DFT results

1. In3GaP4 in Pmm2, -1.5% biaxial strain in the (001) plane: PBE+D3(BJ) directionally averaged hole effective mass (harmonic mean) 0.158 m0
2. Pb$_{3}$HfZr$_{2}$O$_{9}$ in P3m1, trigonal: DFT (PBEsol) directionally averaged hole effective mass (harmonic mean) 0.847 m0, isotropic shear modulus μ (Hill approximation) 58.49 GPa, VRH Young's modulus 153.4 GPa, stiffness matrix element C11 242.4 GPa, stiffness matrix element C12 106.3 GPa